MgRh3In2 (space group P-3m1), (10-10) surface, 15.5 Å film by r²SCAN -> surface energy per unit area 1.92 J/m2
Ba4Cl4Si (space group No. 12), (010) slab, 9.3 Å thin film by HSE06 -> calculated minimum direct band gap 0.812 eV
AsIn4NP2 (space group No. 38), P_N^{0}, 32-atom cell, chemical potentials of the pure elements by HSE06 (remark: doubtful: it includes the strain energy of another functional's geometry) -> energy of formation -1.99 eV
Sc3Se2S (space group Immm), (100) surface, 3.7 Å film by PBEsol -> surface energy per unit area 0.94 J/m2
Hf3TiBi2P2 (space group P3m1), (11-20) surface, 3.8 Å film by PBEsol -> DOS near EF (about ±0.2 eV) 0.670 states/eV per atom
ordered Cd0.125Hg0.125Zn0.75Te0.875Se0.125 (space group No. 8) by AM05 -> calculated Eg 0.49 eV
Ni4Zn (space group R-3m), neutral Zn-on-Ni antisite (next to 9 Ni and 3 Zn), 35-atom cell by r²SCAN -> DOS near EF (about ±0.4 eV) 0.956 states/eV per atom, spin polarization ratio near the Fermi energy -61.91 %, total spin moment ms of the cell 16.29 μB, largest on-site spin moment 0.805 μB
CaGe2Rh2 (space group No. 139), (100) slab, 8.2 Å thin film by PBEsol -> DOS near EF (about ±0.2 eV) 0.424 states/eV per atom
Cu4STe2 (space group No. 11), V_Cu^{0} (site 2 of 3), 28-atom cell, chemical potentials of the pure elements by vdW-DF-cx (remark: doubtful: it includes the strain energy of another functional's geometry) -> energy of formation 0.59 eV
Ge7Ir5 (space group No. 107), V_Ge^{0} (5-fold site), 36-site supercell, μ_Ge at the Ge-rich limit by MACE-MPA-0 (machine-learned potential) -> energy of formation 2.01 eV
AgO2Rb5Te (space group No. 123), V_O^{0}, 36-atom supercell by DD-PBE0 -> calculated energy gap between occupied and unoccupied states 2.093 eV
Hf3S5Te (space group No. 146) by r2SCAN+rVV10 -> calculated Eg 1.05 eV
F8MgNi3 (space group No. 166) by vdW-DF -> largest on-site spin moment 1.685 μB
Cr6Ge6Sc (space group No. 191), (10-11) slab, 3.8 Å thin film by r2SCAN+rVV10 (remark: doubtful: the cells may be in different spin or electronic states, so their differences needn't come from the stated change) -> surface energy per unit area 1.79 J/m2
MoCo3SiGe3 (space group P1) by r²SCAN -> mass density 8.385 g/cm3, average nearest-neighbour interatomic distance 2.352 Å, a-axis lattice constant 4.668 Å, unit-cell parameter b 4.687 Å, lattice parameter c 4.696 Å, Si–neighbour distance averaged over the 13 closest atoms 2.680 Å
Ni3Ta4 (space group No. 65), V_Ta^{0} (14-fold site), 28-atom supercell by HSE06 -> DOS near EF (about ±0.4 eV) 0.670 states/eV per atom
AuCl2K (space group No. 12), (100) slab, 12.2 Å thin film by r2SCAN+SOC (remark: doubtful: it includes the strain energy of another functional's geometry) -> surface energy per unit area 0.08 J/m2
AlMo4Nb2Ti (space group No. 166) by HSE06 (remark: doubtful: it includes the strain energy of another functional's geometry) -> E_f -0.05 eV per atom
Ag4Al3 (space group No. 8) by BLYP -> DOS near EF (about ±0.4 eV) 0.294 states/eV per atom
Au2BaCuPt2 (space group No. 66) by r2SCAN+SOC -> E_f -0.42 eV per atom
ordered Mg0.5Cd0.5S (space group No. 156), Mg_Cd^{0} (site 1 of 2), 32-atom cell, chemical potentials of the pure elements by SevenNet-l3i5 (machine-learned potential) -> energy of formation -1.54 eV
CdPb6S8Sn (space group No. 10), V_Pb^{0} (site 1 of 4), 32-atom cell, chemical potentials of the pure elements by rev-vdW-DF2 (remark: doubtful: it includes the strain energy of another functional's geometry) -> energy of formation 1.87 eV
GeIrTi (space group No. 62) by r2SCAN+SOC (remark: doubtful: it includes the strain energy of another functional's geometry) -> E_f -0.77 eV per atom
Sc4Co15NiAl4 (space group R3m) by r²SCAN -> DOS near EF (about ±0.4 eV) 0.867 states/eV per atom, spin polarization ratio near the Fermi energy -43.90 %, largest on-site spin moment 1.721 μB